{"compound": "amorphous Ga-Zn oxide (Ga:Zn = 5:1)", "system": "Ga atom (bonded to 6 O; 2.85 Å from the defect) at interstitial H (charge -1; as a hydroxyl; nearest metals Ga at 2.4 Å, Ga at 2.5 Å, Ga at 2.8 Å, Ga at 3.0 Å and Ga at 3.2 Å)", "method": "r2SCAN", "remark": "not checked against measurements; a learned potential made the glass; metals trap two of the electrons; includes a lasting rearrangement of the glass; without the cell's charged background, about 0.2 eV higher per unit of positive charge; with the core hole its sign may differ", "ΔEB(Ga 1s, initial state) with respect to the pristine-film Ga average [eV]": -0.76, "ΔEB(Ga 1s, initial state) with respect to the same site in the defect-free cell [eV]": -0.17}
{"compound": "amorphous form of Ga2O3", "system": "Ga atom (bonded to 5 O; 2.89 Å from the defect) at interstitial H (charge +1; as a hydroxyl; nearest metals Ga at 2.5 Å, Ga at 2.5 Å, Ga at 2.8 Å, Ga at 2.9 Å and Ga at 3.2 Å)", "method": "r2SCAN", "remark": "not checked against measurements; a learned potential made the glass; includes a lasting rearrangement of the glass; without the cell's charged background, about 0.2 eV higher per unit of positive charge; with the core hole its sign may differ", "ΔEB(Ga 1s, initial state) with respect to the pristine-film Ga average [eV]": 0.47, "ΔEB(Ga 1s, initial state) with respect to the same site in the defect-free cell [eV]": 0.11}
{"compound": "a-GaZnO (Ga:Zn = 1:1)", "system": "Ga atom (bonded to 4 O; 3.52 Å from the defect) at an O vacancy (charge 0; the missing O was bonded to 2 Ga and 1 Zn; nearest metals Ga at 1.4 Å, Zn at 1.8 Å, Ga at 2.0 Å, Zn at 3.1 Å and Zn at 3.2 Å)", "method": "r2SCAN", "remark": "not checked against measurements; a learned potential made the glass; with the core hole its sign may differ", "ΔEB(Ga 1s, initial state) with respect to the pristine-film Ga average [eV]": -0.25, "ΔEB(Ga 1s, initial state) with respect to the same site in the defect-free cell [eV]": 0.04}
{"compound": "a-InGaO (In:Ga = 1:2)", "system": "Ga atom (bonded to 5 O; 3.99 Å from the defect) at interstitial H (charge +1; as a hydroxyl; nearest metals Ga at 2.4 Å, Ga at 2.4 Å, Ga at 3.0 Å, Ga at 3.1 Å and In at 3.4 Å)", "method": "r2SCAN", "remark": "not checked against measurements; a learned potential made the glass; without the cell's charged background, about 0.2 eV higher per unit of positive charge; with the core hole its sign may differ", "ΔEB(Ga 1s, initial state) with respect to the pristine-film Ga average [eV]": -0.27, "ΔEB(Ga 1s, initial state) with respect to the same site in the defect-free cell [eV]": 0.00}
{"compound": "a-InGaO (In:Ga = 1:5)", "system": "Ga atom (neighbours O at 1.87, 1.87 and 1.91 Å; H at 1.62 Å; nearest metal Ga at 2.98 Å; 1.62 Å from the defect) at an O vacancy holding one H (charge -1; as H on metal; the missing O was bonded to 3 Ga; nearest metals Ga at 1.8 Å, Ga at 1.8 Å, Ga at 2.6 Å, Ga at 3.4 Å and Ga at 3.5 Å)", "method": "r2SCAN", "remark": "not checked against measurements; a learned potential made the glass; metals trap two of the electrons, and in HSE06 such forms are almost never as stable as charge +1; includes a lasting rearrangement of the glass; without the cell's charged background, about 0.2 eV higher per unit of positive charge; with the core hole its sign may differ", "ΔEB(Ga 1s, initial state) with respect to the pristine-film Ga average [eV]": 0.73, "ΔEB(Ga 1s, initial state) with respect to the same site in the defect-free cell [eV]": 0.35}